{"compound": "Zr3RuO", "space_group": "Cmcm", "system": "(110) surface, 12.6 Å film", "method": "HSE12", "average DOS within approximately ±0.2 eV of the Fermi level [states/eV per atom]": 0.486}
{"compound": "SnGe₂Si₇", "space_group": "Imm2", "system": "Ga atom occupying a Si lattice site (Ga_Si) (site 4 of 7), 1 in 35", "method": "DFT (LDA)", "remark": "doubtful: it includes the strain energy of another functional's geometry", "substitution energy [eV]": 0.30}
{"compound": "Cd2SSe", "space_group": "Pmmn", "system": "(100) surface, 3.9 Å film", "method": "N12-SX", "theoretical E_g [eV]": 1.86}
{"compound": "CoIr₉Ru₂", "space_group": "P4/mmm", "method": "DFT-PBEsol", "average DOS within approximately ±0.4 eV of the Fermi level [states/eV per atom]": 0.963, "degree of spin polarisation around E_F [%]": -0.53}
{"compound": "CrB-type NiB", "system": "neutral interstitial He atom (Heᵢ), 24-atom cell", "method": "DFT-r2SCAN", "maximum atomic displacement in the host lattice [angstrom]": 0.218}
{"compound": "Cd2OS", "space_group": "Pnma", "system": "Cu substituting for Cd (4-fold site), 1 in 16", "method": "DFT-PBEsol", "remark": "doubtful", "substitution energy [eV]": 1.39}
{"compound": "Y₅C", "space_group": "R3̄m", "system": "P atom occupying a C lattice site (P_C), 1 in 4", "method": "DFT-PBEsol", "substitution energy [eV]": -1.64}
{"compound": "CdI2", "system": "neutral Cd vacancy in a sheet, 36-atom cell, I-rich", "method": "DFT-PBEsol", "ΔE_f [eV]": 1.25}
{"compound": "CuRu₂O₆", "space_group": "P4₂/mnm", "method": "DFT-HSE06", "remark": "doubtful: the run may have ended in a false, metastable or unconverged electronic or spin state", "average DOS within approximately ±0.4 eV of the Fermi level [states/eV per atom]": 0.407}
{"compound": "In₃AsSb₂ (010)", "space_group": "C2/m", "system": "8.9 Å film", "method": "DFT-r2SCAN", "WF [eV]": 4.35}
{"compound": "MnFe5Ni4", "space_group": "P4/mmm", "method": "DFT-PBEsol", "a-axis lattice constant [angstrom]": 2.434, "c lattice constant [angstrom]": 18.15}
{"compound": "AlAuSr₂", "space_group": "R3m", "method": "r²SCAN+SOC", "remark": "doubtful: it includes the strain energy of another functional's geometry", "formation energy per atom [eV per atom]": -0.54}
{"compound": "Zn₂Hg₃Se₂Te₃", "space_group": "Cm", "system": "neutral Hg-on-Zn antisite defect (Hg_Zn) (next to 2 Se and 2 Te), 30-atom cell, from the pure elements", "method": "MACE-MPA-0 (machine-learned potential)", "ΔE_f [eV]": 0.70}
{"compound": "Bi₂TlCl₇", "space_group": "P1̄", "system": "In atom occupying a Tl lattice site (In_Tl), 1 in 4", "method": "DFT-HSE06", "theoretical widest gap in the density of states around E_F [eV]": 3.904, "theoretical occupied-unoccupied gap [eV]": 3.904}
{"compound": "ZnBeS₂ (010)", "space_group": "Cm", "system": "3.6 Å film", "method": "DFT-r2SCAN", "surface energy per unit area [J/m^2]": 0.44}
{"compound": "SnSiGe₂ (101̄0)", "space_group": "P3̄m1", "system": "14.3 Å film, hydrogen-capped", "method": "SOGGA", "E_vac − E_VBM [eV]": 4.16}
{"compound": "CdVI₄", "system": "neutral vacant vanadium site (Va_V) in a sheet, 36-atom cell, from the pure elements", "method": "WC", "remark": "doubtful: it includes the strain energy of another functional's geometry", "ΔE_f [eV]": 0.90}
{"compound": "GaRu₂V₂ (110)", "space_group": "Cmcm", "system": "8.9 Å film", "method": "DFT (LDA)", "theoretical E_g [eV]": 0.00}
{"compound": "BiSb₃Se₄Te₂", "space_group": "Cm", "system": "Cl atom occupying a Se lattice site (Cl_Se) (site 2 of 4), 1 in 12", "method": "rVV10", "substitution energy [eV]": -0.50}
{"compound": "In₂La₄O (100)", "space_group": "I4/mmm", "system": "7.3 Å film", "method": "DFT-r2SCAN", "WF [eV]": 2.70}
{"compound": "Al₂CuLiSe₄", "space_group": "I4̄", "system": "neutral vacant Li site (Va_Li), 64-atom cell", "method": "DFT-HSE06", "theoretical widest gap in the density of states around E_F [eV]": 2.734, "maximum site-projected spin moment [μ_B]": 0.066}
{"compound": "Fe5Si", "space_group": "Cmmm", "system": "(010) surface, 17.7 Å film", "method": "HSEsol", "average DOS within approximately ±0.2 eV of the Fermi level [states/eV per atom]": 0.352, "degree of spin polarisation around E_F [%]": -36.58, "maximum site-projected spin moment [μ_B]": 3.098}
{"compound": "Si₄C₃Ge", "space_group": "Amm2", "system": "As atom occupying a Ge lattice site (As_Ge), 1 in 4", "method": "MS2", "average DOS within approximately ±0.4 eV of the Fermi level [states/eV per atom]": 0.101}
{"compound": "PtRhSr₂N", "space_group": "P4/mmm", "system": "O atom occupying a N lattice site (O_N), 1 in 6", "method": "DFT-HSE06", "average DOS within approximately ±0.4 eV of the Fermi level [states/eV per atom]": 0.206}
{"compound": "VMo4", "space_group": "R-3m", "system": "(0001) surface, 13.4 Å film", "method": "DFT-HSE06", "remark": "doubtful: it includes the strain energy of another functional's geometry", "surface energy per unit area [J/m^2]": 3.50}
{"compound": "HfSc₂Mg", "space_group": "R3̄m", "method": "HSE12", "average DOS within approximately ±0.4 eV of the Fermi level [states/eV per atom]": 0.738}
{"compound": "Ge8S3Se3Te2", "space_group": "Cm", "system": "sheet, 1 layer", "method": "DFT-HSE06", "theoretical lowest direct band-gap energy E_dir [eV]": 1.715}
{"compound": "Ga₄Au₃Sr₂Sb", "space_group": "C222", "system": "Zn atom occupying a Ga lattice site (Zn_Ga) (site 1 of 3), 1 in 12", "method": "DFT-PBEsol", "substitution energy [eV]": 0.33}
{"compound": "ReLi₅N₄", "space_group": "Pmmn", "method": "DFT-r2SCAN", "photon energy at which the absorption coefficient reaches 10 μm⁻¹ [eV]": 3.624, "reflectivity at 589 nm [%]": 17.59, "refractive index at 589 nm": 2.445, "imaginary refractive index (589 nm)": 0.000, "refractive index at 193 nm": 1.976, "imaginary refractive index (193 nm)": 1.052}
{"compound": "BiCuYb", "space_group": "P6₃mc", "method": "v2-sregTM", "remark": "4f levels left out", "theoretical E_g [eV]": 0.00}
{"compound": "Hf2TiGa2", "space_group": "P4/mbm", "system": "(100) surface, 10.4 Å film", "method": "DFT-HSE06", "theoretical E_g [eV]": 0.00}
{"compound": "AlBa₂Te₄", "space_group": "P2₁/m", "system": "neutral vacant Ba site (Va_Ba) (8-fold site), 28-atom cell", "method": "AM05", "remark": "doubtful: the cells may differ in a second way, such as a distortion that only some of them made, so their differences needn't come from the stated change", "average DOS within approximately ±0.4 eV of the Fermi level [states/eV per atom]": 0.592}